gaseous AcOEt, name: ethyl acetate
functional: ωB97M-V without VV10//ωB97X-D3(BJ)
dipole moment: 2.06 D
mean static electronic polarizability: 8.80 Å³

gaseous PHMe2, name: dimethylphosphine
functional: ωB97M-V without VV10//ωB97X-D3(BJ)
dipole moment: 1.23 D

gaseous InCl2(acac), acac: acetylacetonato
functional: PBE0-D3(BJ)
dipole moment: 6.13 D
HOMO energy: -7.66 eV
computed HOMO-LUMO gap: 5.48 eV
zero-point energy: 302.0 kJ/mol
standard entropy at 298 K: 476 J/(mol K)
harmonic wavenumber of the strongest infrared band: 1642 cm-1

gaseous NiMe, name: methylnickel
functional: ωB97M-V without VV10//ωB97X-D3(BJ)
dipole moment: 2.00 D

an isolated pair of neutral Zn and Pb atoms, lowest electronic state found, positive if the Pb end is positive
functional: scalar-relativistic r2SCAN
dipole moment (1.4 Å apart): 0.33 D
dipole moment (1.5 Å apart): 0.12 D
dipole moment (1.6 Å apart): -0.07 D
dipole moment (1.8 Å apart): -0.40 D
dipole moment (2 Å apart): -0.66 D
dipole moment (2.2 Å apart): -0.85 D

gaseous CuCl(PMe3)
functional: PBE0-D3(BJ)
dipole moment: 8.98 D
HOMO energy: -6.77 eV
computed HOMO-LUMO gap: 6.15 eV
zero-point energy: 304.3 kJ/mol
standard entropy at 298 K: 403 J/(mol K)
harmonic wavenumber of the strongest infrared band: 978 cm-1

gaseous Rh(PF3)3, name: tris(trifluorophosphine)rhodium
functional: ωB97M-V without VV10//ωB97X-D3(BJ)
dipole moment: 1.36 D

gaseous CH3CCCCH
functional: PBE0-D3(BJ)
dipole moment: 1.38 D
HOMO energy: -7.17 eV
computed HOMO-LUMO gap: 6.68 eV
zero-point energy: 173.4 kJ/mol
standard entropy at 298 K: 293 J/(mol K)

gaseous ZnCl2, from the crystal with space group I-42d, 2 formula units per primitive cell
functional: rev-vdW-DF2
dipole moment: 0.00 D
lowest harmonic wavenumber: 107 cm-1

gaseous Nb(NEt2)3, name: tris(diethylamido)niobium
functional: ωB97M-V without VV10//ωB97X-D3(BJ)
dipole moment: 0.73 D

isolated neutral As–Sn atom pair, lowest electronic state found, positive when Sn carries the partial positive charge
functional: scalar-relativistic r2SCAN
dipole moment (0.7 Å apart): -0.67 D
dipole moment (0.8 Å apart): -0.73 D
dipole moment (0.9 Å apart): -0.40 D
dipole moment (1 Å apart): -0.15 D
dipole moment (1.1 Å apart): 0.03 D
dipole moment (1.2 Å apart): 0.19 D

gaseous VBr4
functional: PBE0-D3(BJ)
dipole moment: 0.00 D
HOMO energy: -7.74 eV
computed HOMO-LUMO gap: 3.05 eV
zero-point energy: 10.7 kJ/mol
standard entropy at 298 K: 400 J/(mol K)
harmonic wavenumber of the strongest infrared band: 378 cm-1

gaseous Ge(OH)(dmamp), name: (1-dimethylamino-2-methyl-2-propoxo)(hydroxo)germanium
functional: ωB97M-V without VV10//ωB97X-D3(BJ)
dipole moment: 3.96 D

gaseous SeO2F, name: fluorodioxoselenium
functional: ωB97M-V without VV10//ωB97X-D3(BJ)
dipole moment: 1.93 D

gaseous In(OAc)
functional: PBE0-D3(BJ)
dipole moment: 0.50 D
HOMO energy: -6.80 eV
computed HOMO-LUMO gap: 5.20 eV
zero-point energy: 132.3 kJ/mol
standard entropy at 298 K: 343 J/(mol K)
harmonic wavenumber of the strongest infrared band: 1502 cm-1

gaseous Mo(HCOO)Cl3
functional: ωB97X-D3(BJ)
dipole moment: 3.18 D

gaseous Nb(OOH)Cl4
functional: ωB97X-D3(BJ)
dipole moment: 2.77 D

gaseous GaCl2(AsH3), name: (arsine)dichlorogallium
functional: ωB97M-V without VV10//ωB97X-D3(BJ)
dipole moment: 4.87 D

gaseous SeO2F2, name: difluorodioxoselenium
functional: ωB97M-V without VV10//ωB97X-D3(BJ)
dipole moment: 0.71 D

gaseous SnCl2(NCMe), name: (acetonitrile)dichlorotin
functional: ωB97M-V without VV10//ωB97X-D3(BJ)
dipole moment: 2.71 D

gaseous GaH(NMe3), name: hydrido(trimethylamine)gallium
functional: ωB97M-V without VV10//ωB97X-D3(BJ)
dipole moment: 3.86 D

gaseous Ru(OAc)3
functional: PBE0-D3(BJ)
dipole moment: 0.13 D
HOMO energy: -6.73 eV
computed HOMO-LUMO gap: 4.00 eV
zero-point energy: 411.0 kJ/mol
standard entropy at 298 K: 522 J/(mol K)
harmonic wavenumber of the strongest infrared band: 1540 cm-1

gaseous Sn(Me)3(OH), from the crystal with space group P21, an ordered model of a disordered crystal
functional: rev-vdW-DF2
dipole moment: 2.22 D
lowest harmonic wavenumber: 22 cm-1

gaseous MoCl3(NEt2), name: trichloro(diethylamido)molybdenum
functional: ωB97M-V without VV10//ωB97X-D3(BJ)
dipole moment: 5.70 D

isolated neutral Y–Os atom pair, lowest electronic state found, positive when Os carries the partial positive charge
functional: scalar-relativistic r2SCAN
dipole moment (1.4 Å apart): -4.58 D
dipole moment (1.5 Å apart): -4.72 D
dipole moment (1.6 Å apart): -4.80 D
dipole moment (1.8 Å apart): -5.03 D
dipole moment (2 Å apart): -4.70 D

gaseous BH3(PMe3), name: trihydrido(trimethylphosphine)boron
functional: ωB97M-V without VV10//ωB97X-D3(BJ)
dipole moment: 5.22 D

gaseous MoO(NH2)(OH)I2
functional: ωB97X-D3(BJ)
dipole moment: 2.36 D

an isolated pair of neutral Ne and Ga atoms, lowest electronic state found, positive if the Ga end is positive
functional: scalar-relativistic r2SCAN
dipole moment (0.45 Å apart): 1.23 D
dipole moment (0.5 Å apart): 0.25 D
dipole moment (0.6 Å apart): 1.13 D
dipole moment (0.7 Å apart): -3.16 D
dipole moment (0.8 Å apart): -3.94 D
dipole moment (0.9 Å apart): -4.09 D

gaseous Ga(NCO), name: (isocyanato)gallium
functional: ωB97M-V without VV10//ωB97X-D3(BJ)
dipole moment: 3.30 D

gaseous NbH5, name: niobium pentahydride
functional: ωB97M-V without VV10//ωB97X-D3(BJ)
dipole moment: 1.74 D

gaseous BiF4, name: bismuth tetrafluoride
functional: ωB97M-V without VV10//ωB97X-D3(BJ)
dipole moment: 0.15 D

isolated neutral Be–W atom pair, lowest electronic state found, positive when W carries the partial positive charge
functional: scalar-relativistic r2SCAN
dipole moment (0.45 Å apart): 1.36 D
dipole moment (0.5 Å apart): 1.56 D
dipole moment (0.6 Å apart): 2.06 D
dipole moment (0.7 Å apart): 2.51 D
dipole moment (0.8 Å apart): 2.80 D
dipole moment (0.9 Å apart): 2.94 D